Calculated properties

Ga5N4Sb [Cm] by DFT-r2SCAN => average nearest-neighbor distance at the 4-coordinate N site 2.004 Å
Ga2AlNAs2 [Cm] by DFT-r2SCAN => average nearest-neighbor distance at the 4-coordinate N site 2.027 Å
Ga3AlSbN3 [Pm] by DFT-r2SCAN => average nearest-neighbor distance at the 4-coordinate N site 2.011 Å
monoclinic InGaAl2N3As [Cm] by DFT-r2SCAN => average nearest-neighbor distance at the 4-coordinate N site 2.030 Å
monoclinic In4PN3 [Cm] by DFT-r2SCAN => average nearest-neighbor distance at the 4-coordinate N site 2.213 Å
monoclinic In3AlNAs3 [Cm] by DFT-r2SCAN => average nearest-neighbor distance at the 4-coordinate N site 2.205 Å
In2AlGaN2Sb2 [Pm] by DFT-r2SCAN => average nearest-neighbor distance at the 4-coordinate N site 2.162 Å
monoclinic Cu2SbNS8 [C2] by r2SCAN+D3(BJ) => average nearest-neighbor distance at the 4-coordinate N site 1.796 Å